First-principles data

1. yttrium(III) selenide in #12: GGA-PBEsol V/N 27.7 Å³/atom
2. TiAs2O6Cl2 in P-3: rVV10 lowest ω_opt(Γ) (< 0 if imaginary) 70.31 1/cm
3. HfMoS2Te2 in P-3m1: r2SCAN+rVV10 (remark: doubtful: it relaxed to a cell whose proportions differ from the given one's by over 8%) D(E) averaged from about 0.2 eV below to about 0.2 eV above EF 0.455 states/eV per atom, highest spin magnetic moment among all atomic sites 0.006 μB
4. CBrN in #59, at p = 4 GPa: PET-OMat-S+D3(BJ) (machine-learned potential) V/N 17.4 Å³/atom
5. CuAl2AsTe2 in #119: GGA-PBEsol (remark: doubtful) static relative permittivity 11.9
6. Cd4Zn3S6Se in #160, at p = 4 GPa: r2SCAN+D3(BJ) V/N 21.7 Å³/atom
7. Ni5Si in Cmmm: MS-PBEl D(E) averaged from about 0.2 eV below to about 0.2 eV above EF 0.753 states/eV per atom, spin polarisation in the vicinity of the Fermi level -48.73 %, highest spin magnetic moment among all atomic sites 0.438 μB
8. Ba2BiTaO6 in R-3: r2SCAN+D3(BJ)-ATM lowest ω_opt(Γ) (< 0 if imaginary) 24.15 1/cm, mean high-frequency relative permittivity 5.136, direction-averaged n(0) 2.266, birefringence (ne − no) -0.022
9. BaPtSb2 in #10: optB88-vdW calculated energy gap 0.00 eV
10. TaZrCGe in #187, lattice fixed to that of HfZrCGe: r²SCAN average nearest-neighbor distance ⟨dNN⟩ 2.424 Å, mean Ta-site bond distance (CN = 3) 2.239 Å
11. ZnMn3Te4 in #160: r²SCAN (remark: not the ground state; without LO-TO splitting) ω_max(Γ) 205 1/cm
12. Cu2HgGeS2Te2 in #42: PET-OMat-S (machine-learned potential) Voigt–Reuss–Hill shear modulus 19.35 GPa, E_Hill 51.63 GPa, Hill-averaged Poisson ratio 0.334, aggregate compressional wave velocity VP 3.593 km/s, vt (polycrystal) 1.795 km/s, Debye temperature from elastic wave velocities 205.4 K